formula & system & functional & remark & bond cleavage energy at 0 K [eV] \\
\hline
the gas-phase dissociation CH2Ph → C7H6 (SMILES [CH]c1ccccc1) + H & parent molecule: benzyl radical & B2GP-PLYP-D3(BJ)//ωB97X-D3(BJ) & not checked against measurements; spin-contaminated; a ground state's spin is unsure & 4.66 \\
gas-phase dissociation W(CO)5(CNMe) → W(CO)5 + CNMe & CNMe: methyl isocyanide & r²SCAN-D4//ωB97X-D3(BJ) & not checked against measurements & 2.27 \\
gas-phase dissociation ZnCl(Me-amd) → ZnCl + Me-amd & Me-amd: N,N'-dimethylacetamidinato & r²SCAN-D4//ωB97X-D3(BJ) & not checked against measurements & 3.51 \\
the gas-phase dissociation GeO → Ge + O & - & B2GP-PLYP-D3(BJ)//ωB97X-D3(BJ) & not checked against measurements; an atom's spin-orbit lowering may be too small & 6.79 \\
the gas-phase dissociation ZrF3(NH2) → ZrF3 + NH2 & - & r²SCAN-D4//ωB97X-D3(BJ) & not checked against measurements & 4.19 \\
NH + H channel of gas-phase NH$_{2}$ dissociation & - & ωB97M-V//ωB97X-D3(BJ) & not checked against measurements & 3.96 \\
the gas-phase dissociation CH2F2 → CH2F + F & - & CCSD(T)//ωB97X-D3(BJ) & not checked against measurements & 5.08 \\
LaCl$_{3}$(C$_{2}$H$_{4}$)(g) dissociating to LaCl$_{3}$(g) and C$_{2}$H$_{4}$(g) & - & B2GP-PLYP-D3(BJ)//ωB97X-D3(BJ) & not checked against measurements & 0.75 \\
reaction AsHBr2(g) → AsBr2(g) + H(g) & - & B2GP-PLYP-D3(BJ)//ωB97X-D3(BJ) & not checked against measurements & 2.65 \\
the gas-phase dissociation HfH3(SH) → HfH2(SH) + H & - & r²SCAN-D4//ωB97X-D3(BJ) & not checked against measurements & 3.24 \\
gas-phase dissociation YCl3(SMe2) → YCl2(SMe2) + Cl & - & PBE0-D3(BJ)//ωB97X-D3(BJ) & not checked against measurements & 5.67 \\
PH(CF$_{3}$)(g) dissociating to PH(g) and CF$_{3}$(g) & - & ωB97M-V//ωB97X-D3(BJ) & not checked against measurements & 2.94 \\
Ta(CF$_{3}$)F$_{3}$ + F channel of gas-phase Ta(CF$_{3}$)F$_{4}$ dissociation & - & r²SCAN-D4//ωB97X-D3(BJ) & not checked against measurements & 6.11 \\
gas-phase dissociation ZrF4(NMe3) → ZrF3(NMe3) + F & - & ωB97M-V//ωB97X-D3(BJ) & not checked against measurements & 6.80 \\
TaBr + Cl channel of gas-phase TaClBr dissociation & - & r²SCAN-D4//ωB97X-D3(BJ) & not checked against measurements; includes a large, rough spin-orbit shift; a ground state's spin is unsure & 5.48 \\
gas-phase dissociation TiF4(NCMe) → TiF4 + MeCN & NCMe: acetonitrile & B2GP-PLYP-D3(BJ)//ωB97X-D3(BJ) & not checked against measurements & 0.55 \\
reaction RhFCl2(g) → RhCl2(g) + F(g) & - & CCSD(T)//ωB97X-D3(BJ) & not checked against measurements & 2.90 \\
MoBr + Cl channel of gas-phase MoClBr dissociation & - & r²SCAN-D4//ωB97X-D3(BJ) & not checked against measurements & 3.94 \\
reaction Ge(OH)(g) → Ge(g) + OH(g) & - & CCSD(T)//ωB97X-D3(BJ) & not checked against measurements; an atom's spin-orbit lowering may be too small & 4.21 \\
gas-phase dissociation Mo(NtBu)H → Mo(NtBu) + H & - & ωB97M-V//ωB97X-D3(BJ) & not checked against measurements; a ground state's spin is unsure & 3.01 \\
the gas-phase dissociation SiH2FBr → SiH2F + Br & - & CCSD(T)//ωB97X-D3(BJ) & not checked against measurements & 4.11 \\
SnHCl$_{2}$ + Cl channel of gas-phase SnHCl$_{3}$ dissociation & - & PBE0-D3(BJ)//ωB97X-D3(BJ) & not checked against measurements & 3.68 \\
the gas-phase dissociation MoO2FCl → MoOFCl + O & - & PBE0-D3(BJ)//ωB97X-D3(BJ) & not checked against measurements & 5.98 \\
the gas-phase dissociation C2H5Br → C2H5 + Br & parent molecule: bromoethane & r²SCAN-D4//ωB97X-D3(BJ) & not checked against measurements & 2.82 \\
gas-phase dissociation AsH(tBu) → AsH + tBu & - & r²SCAN-D4//ωB97X-D3(BJ) & not checked against measurements & 2.02 \\
YO(OH)(g) dissociating to YO(g) and OH(g) & - & r²SCAN-D4//ωB97X-D3(BJ) & not checked against measurements & 4.55 \\
the gas-phase dissociation AsO(OH)2 → As(OH)2 + O & - & PBE0-D3(BJ)//ωB97X-D3(BJ) & not checked against measurements & 3.56 \\
ZrCl$_{2}$(NH$_{2}$)(g) dissociating to ZrCl$_{2}$(g) and NH$_{2}$(g) & - & r²SCAN-D4//ωB97X-D3(BJ) & not checked against measurements & 4.42 \\
gas-phase dissociation TiMeCl2 → TiMeCl + Cl & - & PBE0-D3(BJ)//ωB97X-D3(BJ) & not checked against measurements & 4.76 \\
gas-phase dissociation In(NMe2) → In + NMe2 & - & PBE0-D3(BJ)//ωB97X-D3(BJ) & not checked against measurements & 2.36 \\
the gas-phase dissociation InH3(NCMe) → InH3 + MeCN & NCMe: acetonitrile & ωB97M-V//ωB97X-D3(BJ) & not checked against measurements & 0.53 \\
the gas-phase dissociation SiH3 → SiH2 + H & - & r²SCAN-D4//ωB97X-D3(BJ) & not checked against measurements & 3.22 \\